When CdSc2Se4 (space group #227) is calculated with hybrid DFT (HSE06), the computed E_gap is 1.4 eV. When Al2O12Si4 (space group #2) is calculated with hybrid DFT (HSE06), the computed E_gap is 5.7 eV. We ran DFT (r2SCAN) on AuORb (space group #139) and found that its computed E_gap is 1.8 eV. We ran hybrid DFT (HSE06) on Y5Bi18IrO36 (space group P-3) and found that its computed E_gap is 2.4 eV. When C3NTa4 (space group #221) is calculated with HSEsol, the computed E_gap is 0.0 eV. We ran hybrid DFT (HSE06) on Ca5Mo6O30Zn7 (space group #2) and found that its computed E_gap is 4.1 eV. When AlB2Rh2 (space group #65) is calculated with DFT (r2SCAN), the computed E_gap is 0.0 eV. When Hf3Li2Te7 (space group #146) is calculated with DFT (r2SCAN), the computed E_gap is 0.5 eV.